Calculated properties

With r²SCAN, we obtain for Rh3Sb (space group Pmmn) a signed spin polarisation of the current (majority +, minority −) of -7 %, a smallest principal plasma frequency of 3.55 eV, a largest principal value of the plasma frequency tensor of 3.99 eV, a resistivity × mean free path (ρλ) of 11.1 10⁻¹⁶ Ω m², a product of bulk resistivity and mean free path along the most favourable axis of 10.2 10⁻¹⁶ Ω m² and a ρλ along the worst axis of 13.3 10⁻¹⁶ Ω m².
Calculations on Zr3Zn3N (space group Fd-3m) with r²SCAN yield a signed spin polarisation of the current (majority +, minority −) of 0.00 %, a smallest principal plasma frequency of 1.92 eV, a largest principal value of the plasma frequency tensor of 1.92 eV, a resistivity × mean free path (ρλ) of 31.6 10⁻¹⁶ Ω m², a product of bulk resistivity and mean free path along the most favourable axis of 31.6 10⁻¹⁶ Ω m² and a ρλ along the worst axis of 31.6 10⁻¹⁶ Ω m².